Within optB88-vdW, orthorhombic ordered Cs₀.₂Rb₀.₈I₀.₄Cl₀.₆ [Immm] (remark: doubtful: it includes the strain energy of another functional's geometry) is found to have an E_f of -2.0 eV/atom. Within HSE06+D3(BJ), monoclinic V₂MgF₆ [C2/m] (remark: not the ground state) is found to have an E_f of -3.2 eV/atom. Within rSCAN, NbSeS4 [C2/c] (remark: doubtful: it includes the strain energy of another functional's geometry) is found to have an E_f of -0.4 eV/atom. Within r2SCAN+rVV10, rhombohedral GaAuCaSr [R3m] is found to have an E_f of -0.6 eV/atom. Within r2SCAN+SOC, monoclinic Ti₂TaHfN₂ [Pm] is found to have an E_f of -1.3 eV/atom. NbPtZn [P-6m2] was studied in vdW-DF3-opt1, where its E_f equals -0.5 eV/atom. orthorhombic ordered Cs₀.₅Na₀.₅S [Imm2] was studied in HSE06 hybrid DFT, where its E_f equals -0.9 eV/atom. Within MS0, tetragonal Sn₂AgZnSr [I-4m2] (remark: doubtful: it includes the strain energy of another functional's geometry) is found to have an E_f of -0.4 eV/atom. orthorhombic W₂TaGe₆ [C222] was studied in PET-OMat-S (machine-learned potential), where its E_f equals 0.0 eV/atom. Within r2SCAN meta-GGA, hexagonal BaAgAs [P-6m2] (remark: doubtful: it includes the strain energy of another functional's geometry) is found to have an E_f of -0.9 eV/atom. tetragonal Ni₃Y₂P₄ [P-4m2] was studied in DFT-LDA, where its E_f equals -1.2 eV/atom. orthorhombic Al₃RhCo₂ [Cmmm] was studied in HSE06 hybrid DFT, where its E_f equals -0.7 eV/atom.